Computed values

MgZnO2 (space group R3m), -4.5% uniaxial strain along [11-20] by PBEsol -> V/N 12 Å³ per atom